Calculated properties

## palladium diselenide (No. 14), under biaxial strain of -1% in the (001) plane
DFT (LDA) results
energy relative to the unstrained cell: 9.708 meV/atom
mean in-plane stress, positive in tension: -0.999 GPa

## SiGe7 (P-4m2), -3% uniaxial strain along [110], other dimensions held
DFT-HSE06 results
mean distance to the nearest neighbour: 2.417 Å
shortest distance from Ge to its first shell of neighbours: 2.396 Å
longest distance from Ge to its first shell of neighbours: 2.434 Å

## Pb2Cd2SeS3 (No. 5), keeping the Cd2Hg2SeS3 lattice
DFT-r2SCAN results
lowest optical phonon at the zone centre (negative if imaginary): -52.22 cm⁻¹

## intermetallic CoPt5Fe2 (No. 139)
DFT-PBEsol results
calculated band gap: 0.0 eV

## InSbS3 (No. 36), +1.2% uniaxial strain parallel to [010]
HSE06+D3(BJ) results
lowest optical phonon at the zone centre (negative if imaginary): 33.94 cm⁻¹

## TiCrSi3C5 (No. 156), +1% biaxial strain parallel to (0001), zero out-of-plane strain
DFT-HSE06 results
net magnetic moment: 0.2 μB/atom

## Ga2NSb (No. 26), pressurized to 4 GPa
SOGGA results
density of states within about 0.2 eV of the Fermi level: 0.232 states/eV per atom

## NbIrCo (P63/mmc), at 8 GPa
DFT-r2SCAN results
lattice constant a: 4.196 Å
lattice constant c: 5.293 Å
density: 14.16 g/cm³
mean distance to the nearest neighbour: 2.497 Å
shortest distance from Co to its first shell of neighbours: 2.422 Å
longest distance from Co to its first shell of neighbours: 2.760 Å